Calculated properties

r²SCAN predicts that the Li$_\text{Ga}$-Li$_\text{i}$ associate in monoclinic Ga$_{2}$O$_{3}$ has a transition level ε(1+/0) measured from the VBM of 0.19 eV and a transition level ε(0/1-) measured from the VBM of 0.37 eV.
r²SCAN+rVV10 with HSE06 band edges predicts that Te on As's site in Ca4As3 (Pbam) (site 4g at 0.14 0.86 0) (remark: further charges may be stable) has a transition level ε(1+/0) measured from the VBM of 0.86 eV and a transition level ε(1+/0) measured down from the CBM of 0.26 eV.